compound; theory; result
K2SiF6:Mn⁴⁺; embedded-cluster CASCI(3,5) on r²SCAN orbitals; "²E level 1.811 eV; Stokes shift of ⁴T2 0.378 eV; emission energy 1.811 eV"
Cs2NaInF6:Cr³⁺ under a pressure of 8 GPa; VASP and PySCF (embedded CASSCF); "²E level 2.441 eV; ⁴T2 absorption 1.830 eV; Stokes shift of ⁴T2 0.328 eV; emission energy 1.502 eV"